Calculated properties

## perovskite SrTiO3 with 4 Ba for Sr in 8 formula units, one quasi-random cell, (001) film at 0% biaxial strain, space group Cc, pseudocubic axes a ≤ b, single domain at 0 K and fixed strain
PBEsol results
remark: the same calculation in r2SCAN+rVV10 missed its lab check; functionals disagree over twofold along one direction; for one orientation of the dopants; the cell is polar, so this may be a frozen ferroelectric's response; omits the quantum motion that keeps real SrTiO3 non-polar
average total (electronic + ionic) dielectric constant: 114
out-of-plane static dielectric constant: 107
static dielectric constant along a: 117
static dielectric constant along b: 117
static dielectric constant along c: 107

## Si substituting for Al at the coincidence interface of Al-terminated θ-CuAl2(001) with O-terminated α-quartz SiO2(0001), solute on an Al site 1.6 Å from the interface, one per 1.08 nm², 3:5 cell match, 15° rotation, SiO2 strain 3.5% and -0.4%
r2SCAN results
remark: not checked against measurements; an idealized interface, with no sites tried inside the SiO2; the partner has distorted
solute binding energy relative to a substitutional site in bulk CuAl2, negative if bound: -0.33 eV

## reaction of [MoO2F(OH)(H2O)2] with HF in water to give [MoO2F2(H2O)2] and H2O
ωB97M-V/SMD//B3LYP-D4 with no outer waters results
remark: not checked against measurements, and ωB97M-V/SMD's mean absolute error on binding constants is 8.1 log units
log10(K_eq) at T = 25 °C: 5.6
standard Gibbs free energy change for the reaction at 25 °C: -32.0 kJ mol⁻¹

## Si36N22C28H54 model of a-SiCN:H at 39 at% H, reaction Si-H + H2 → Si-H + H2 of one molecule with one Si-H bond, lowest among the bonds of this kind examined
rev-vdW-DF2 on r²SCAN+rVV10 geometries results
remark: the same calculation in r2SCAN+rVV10 missed its lab check on reaction energies; the glass is a bond-switching model; an exchange, so it measures only a rearrangement of the glass
E_products − E_reactants (free molecule and empty glass as reactants, byproduct removed to the gas phase): -0.45 eV

## gas-phase dissociative electron attachment e⁻ + GeEt2 → GeEt⁻ + C2H5
B2GP-PLYP-D3(BJ)//ωB97X-D3(BJ) results
remark: not checked against measurements
thermochemical threshold at 0 K: 1.72 eV

## Si(111) terminated with one H per outermost Si atom, etch step (*Si)3SiH + HBr(g) → (*Si)2SiHBr + *SiH (HBr breaking the Si-Si back bond), 1.15 nm² slab cell
transition-state theory on ωB97M-V//r²SCAN+rVV10 results
remark: r2SCAN+rVV10 missed its lab check on barriers
log10 of the reaction rate per free site (s⁻¹) from the gas at 1 Torr and 25 °C: -24.2
log10 of the reaction rate per free site (s⁻¹) from the gas at 1 Torr and 250 °C: -12.5
log10 of the reaction rate per free site (s⁻¹) from the gas at 1 Torr and 600 °C: -6.1
log10(k/s⁻¹) from the adsorbed state at 25 °C: -16.6

## gas-phase reaction Sn(NiPr2)4 → Sn(NiPr2)3 + NiPr2
r²SCAN-D4//PBE0-D3(BJ) results
remark: not checked against measurements
BDE at 298 K: 150.4 kJ mol⁻¹

## the reaction CH3C(O)CHCHCHCH* + O* → CH2C(O)CHCHCHCH* + OH* on Ir(211)
optB88-vdW//rev-vdW-DF2 results
remark: not checked against measurements
energy of reaction with all species adsorbed separately: -0.35 eV

## two-atom system of uncharged C and Os in free space, lowest-lying state found, unrestricted orbitals
scalar-relativistic r²SCAN results
⟨S**2⟩ at r = 0.2 Å: 0.00
⟨S**2⟩ at r = 0.25 Å: 0.00
⟨S**2⟩ at r = 0.3 Å: 0.00
⟨S**2⟩ at r = 0.35 Å: 0.00
⟨S**2⟩ at r = 0.4 Å: 0.00
⟨S**2⟩ at r = 0.45 Å: 0.00

## alpha-aluminium oxide, Hg_Al center, lowest-energy structure taken separately for each charge
DD-r²SCAN results
remark: not checked against measurements
charge-state transition level (0/+) referenced to the VBM: 2.51 eV
pressure derivative of the (+1/0) level position above the valence-band maximum: 6 meV/GPa
d(E_C − E_T)/dp, +1/0 level: 44 meV/GPa

## AlN (aluminium nitride), N_Al center, total magnetic moment 0 μB for q = 0 and 1 μB for q = -1, metastable configuration at q = -1
r2SCAN results
remark: a lower electronic state was found; such energies were too low in their lab check
vertical PL energy, conduction band electron captured by the defect at q = 0: 0.40 eV
vertical optical transition energy for electron ionization at q = -1: 3.57 eV
vertical emission energy for radiative hole capture at charge state -1: 1.33 eV
vertical hole photoionization energy of the defect in charge state 0: 4.51 eV

## aqueous species In(C3H4N2)(H2O)5³⁺, octahedral, singlet, ligand bound by 1 ring N, protonated at ring N; ligand, in any protonation state: imidazole
B3LYP-D4/C-PCM with no outer waters results
d(In–N_ring): 2.156 Å
shortest In–OH2 bond length: 2.217 Å
max. indium–water bond length r(In–O_w): 2.222 Å

## H-adsorbed monolayer MoS2 at a coverage of 11.5 H nm⁻², 1.40 nm² slab cell
rev-vdW-DF2//r²SCAN+rVV10 results
remark: a rebuilt layer, which a real surface needn't reach
change in the vacuum level from the unmodified surface, with potentials aligned deep in the slab: -0.39 eV

## H-free amorphous silicon oxycarbide with 9 at.% C (Si42C10O64 model), one HCl molecule, guest in the most stable position of one cell, its centre 3.31 Å from the nearest atom of the empty glass, nearest guest–host pair H–O at 2.15 Å
PBE0-D3(BJ) on r²SCAN+rVV10 geometries results
remark: not checked against measurements; the glass is a bond-switching model; for the intact gas, which may also react with the glass
incorporation energy E_inc (free-gas reference, negative means bound): -0.47 eV

## amorphous InGaZnO4 with a low mass density of 4.75 g cm⁻³, Ga atom (bonded to 4 O; 2.70 Å from the defect) at interstitial H (charge -1; as a hydroxyl; nearest metals Ga at 2.3 Å, Zn at 2.5 Å, Ga at 2.7 Å, Ga at 2.8 Å and Zn at 3.0 Å)
r2SCAN results
remark: such values missed their lab check; a learned potential made the glass; it may ionize in a larger cell; metals trap two of the electrons, and in HSE06 such forms are almost never as stable as charge +1; includes a lasting rearrangement of the glass
C_Q (e²qQ/h) of ⁷¹Ga: 18.5 MHz
asymmetry parameter η of the electric field gradient tensor: 0.82

## surface reaction C5H5* → cyclo[CCHCHCHCH]* + H* on Mo3Si(110) (Si termination)
r²SCAN+rVV10//rev-vdW-DF2 results
remark: the same calculation in rev-vdW-DF2 missed its lab check
energy barrier for the surface reaction from the adsorbed initial state: 1.03 eV

## amorphous-phase Ga2O3, Ga atom (neighbours O at 1.84, 1.85, 1.86 and 1.95 Å; nearest metal Ga at 2.94 Å; 2.07 Å from the defect) at an O vacancy (charge +1; the missing O was bonded to 4 Ga; nearest metals Ga at 1.7 Å, Ga at 2.1 Å, Ga at 2.2 Å, Ga at 2.3 Å and Ga at 3.3 Å)
LAK on r²SCAN geometries results
remark: not checked against measurements; a learned potential made the glass; the isotropic part lacks core polarization; this form is never the stable one in HSE06
A_iso(⁶⁹Ga): 97.0 MHz
⁶⁹Ga principal HFCC (smallest in magnitude): 84.0 MHz
⁶⁹Ga hyperfine principal value (intermediate in magnitude): 86.0 MHz
principal ⁶⁹Ga hyperfine coupling constant of largest magnitude: 122 MHz

## clean RuAl(110) slab, I atom (bonded to Hf, and to 2 Ru of the surface; one of 2 alike) of intact adsorbed HfI4, at a coverage of 1.00/nm²
r²SCAN ΔSCF on r²SCAN+rVV10 geometries results
remark: not checked against measurements; partly dissociated, with a bond stretched by over 18%
I 3d5/2 binding energy shift relative to I bonded to Hf in gas-phase HfI4 (work function of the adsorbate-free surface added): -1.69 eV
I 3d5/2 initial-state shift vs. Hf-bound I in HfI4(g), adsorbate-free surface work function added: 0.71 eV
final-state effect on the I 3d5/2 core-electron binding energy shift from I bonded to Hf in gaseous HfI4, with energy scales aligned by adding the adsorbate-free surface's work function: -2.40 eV

## Mo(110), with half a layer of O in threefold hollows (2×1), surface Mo atom (bonded to 2 O and 10 Mo, and to C of the adsorbate; 1.1 Å below the adsorbate-free surface's top heavy atom) beside intact adsorbed RuCpEt(CO)2, coverage 0.89 per nm²
PBEsol ΔSCF on r²SCAN+rVV10 geometries results
remark: its lab check passed, but had no case like this
BE(Mo 3d5/2) relative to the Fermi edge with single-line experimental calibration: 228.25 eV
Mo 3d5/2 BE shift from the substrate signal: 0.35 eV

## (001)-oriented TiO2/GeO2 superlattice in the rutile structure, 2/2 cation-plane sequence, zero-stress P-421m structure, ideal rutile axis convention, a ≤ b
PBEsol results
remark: the same calculation in r2SCAN+rVV10 missed its lab check; undoped rutile TiO2 comes out much too soft
frequency of the soft mode polarized along a: 45 cm^-1
soft phonon frequency for polarization along b: 45 cm^-1
soft phonon frequency for polarization along c: 346 cm^-1
soft-mode fraction of the ionic dielectric constant along a: 0.93
fraction of the b-axis ionic permittivity due to the soft mode: 0.93
fraction of the c-axis ionic permittivity due to the soft mode: 0.99

## c-indium sesquioxide, Va_O-Va_O, net charge +2 e
r2SCAN results
remark: the vacancy's electrons may be shared out unevenly
q_Bader(O) averaged over 2 atoms 3.9 Å from the defect center: -1.27 e
q_Bader(O) averaged over 2 atoms 4.0 Å from the defect center: -1.27 e

## Ge_Ni in the outermost plane of δ-Ni2Si(100) (Ni termination), unit cell with b < a < c
rev-vdW-DF2 results
remark: this method missed its lab check on pure metals; the clean slab may be magnetic
Ge_Ni defect formation energy (μ_Ge from solid Ge, μ_Ni from ferromagnetic bulk Ni): -0.27 eV

## bare Co(0001), ordered monolayer of the sulfonic acid C12H26O3S (R-SO3H → RSO3* + ½ H2, R = dodecyl), 3.17 molecules per nm², 1 per cell
optB88-vdW on rev-vdW-DF2 geometries results
remark: not checked against measurements; uncertain by about 0.2 μB
adsorption-induced change in the spin magnetic moment of the ferromagnetic slab: 0.0 μB per molecule

## the reaction SiHCH2CHCH2* → SiCH2CHCH2* + H* on Co/Si-terminated CoSi2(110)
harmonic transition-state theory on optB88-vdW//rev-vdW-DF2 results
remark: the same calculation in rev-vdW-DF2 missed its lab check on barriers; the surface itself rearranges; the saddle has no imaginary mode on a rigid slab
log10(k_1/s⁻¹), forward step, T = 200 °C: 5.3
log10(k_1/s⁻¹), forward step, T = 300 °C: 7.1
log10(k_1/s⁻¹), forward step, T = 400 °C: 8.4

## orthorhombic IrSi (iridium monosilicide) (Pnma, orthorhombic), free-standing (101) slab, 0.42 nm thick,, 6-atomic-layer slab, both surfaces Ir-terminated, unrelaxed spacing of 0.21 Å to the subsurface Si layer, T = 300 K, transport along [010]
PBEsol + non-self-consistent spin-orbit coupling on rescaled r²SCAN geometries results
remark: not checked against measurements; partly reconstructed from the ideal cut
conductance per unit width in the ballistic limit (Fermi energy shifted by -0.2 eV): 3.38 G₀/nm
conductance per unit width in the ballistic limit (Fermi energy shifted by -0.1 eV): 3.09 G₀/nm
conductance per unit width in the ballistic limit (Fermi energy shifted by +0.1 eV): 2.49 G₀/nm
conductance per unit width in the ballistic limit (Fermi energy shifted by +0.2 eV): 2.29 G₀/nm

## reaction Ti(N(CH3)2)2(NH2)Cl* → Ti(N(CH3)2)2(HCl)(NH)* on N/Ti-terminated TiN(100)
rev-vdW-DF2 results
breaking N-H bond distance at the TS: 2.90 Å
Cl-H bond length in the transition state (forming bond): 1.30 Å
rigid-slab imaginary frequency at the first-order saddle point, given as a positive number: 207 cm^-1
net atomic Bader charges summed over the adsorbate in the transition state: -0.38 e
ZPE difference between transition state and initial state: -0.23 eV

## B2 AgSc
TASK results
remark: not checked against measurements
areal ballistic conductance for transport normal to the (001) plane: 0.685 ×10¹⁵ S/m²
areal ballistic conductance for transport normal to the (110) plane: 0.781 ×10¹⁵ S/m²
areal ballistic conductance for transport normal to the (111) plane: 0.829 ×10¹⁵ S/m²
average Sharvin conductance per unit area over all plane orientations: 0.774 ×10¹⁵ S/m²

## short-circuited Pt(001)/PbTiO3(001)/Pt(001) capacitor with a tetragonal P4mm film, 17 cation planes thick, ending in PbO, fcc Pt strained to fit the film, single domain, with Ba in place of all the outermost cations at its top interface, polarized away from the top interface
TASK on r²SCAN+rVV10 geometries results
remark: not checked against measurements; an interface reacted
top-interface CBO shift from the stoichiometric-interface value: 0.27 eV

## amorphous SiO2 surface with an OH density of 4.1 nm⁻², reaction O-H* + Ta(NtBu)(NMe2)3 → O-Ta(NtBu)(NMe2)2* + HNMe2 (Ta(NtBu)(NMe2)3 = (tert-butylimido)tris(dimethylamido)tantalum), 10 Pa gas pressure, 1.45 nm² cell
transition-state theory on r²SCAN+rVV10 results
remark: this method missed its lab check on sticking probabilities; a lower path may exist; one patch of a glass that a learned potential made; the saddle may be that of another motion; the slab has a lower form
log10 of the site-normalized net reaction rate in s⁻¹ at 150 °C, with competing channels neglected: 4.1
log10 of the site-normalized net reaction rate in s⁻¹ at 250 °C, with competing channels neglected: 4.1
log10 of the site-normalized net reaction rate in s⁻¹ at 350 °C, with competing channels neglected: 4.0
log10 of the site-normalized net reaction rate in s⁻¹ at 450 °C, with competing channels neglected: 3.4

## gas-phase dissociative ionization e⁻ + MoCpF → MoCp⁺ + F + 2 e⁻
r²SCAN-D4//ωB97X-D3(BJ) results
remark: not checked against measurements
thermochemical threshold at 0 K: 12.41 eV

## SiCl4 adsorbed on hydroxylated tetragonal SrTiO3(001), SrO-ended, with 3.3 OH that bridge two Sr and 3.3 lattice OH per nm², coverage 0.83 per nm², intact
r²SCAN+rVV10 results
remark: the real surface's reconstruction is left out; the surface is metastable, as it has a lower form; at best metastable, as a reacted form is lower in r2SCAN+rVV10; a bond of the surface opens
deformation energy of the surface: 2.64 eV
adsorbate distortion energy: 4.94 eV
interaction term of the adsorption energy, with adsorbate and surface in their deformed geometries: -10.52 eV
nonlocal vdW term of the adsorption energy: -0.52 eV
ZPE change on adsorption: 0.03 eV
maximum adsorbate vibrational wavenumber (harmonic approximation): 749 cm^-1

## substitutional S on the Al site at the Σ3 (112)[1-10] symmetric tilt grain boundary of CsCl-type IrAl, solute replacing Al at 1.1 Å from the GB plane, coverage of 1 atom per 0.88 nm²
r2SCAN results
remark: not checked against measurements
solute binding energy relative to a substitutional site in bulk IrAl, negative if bound: -1.79 eV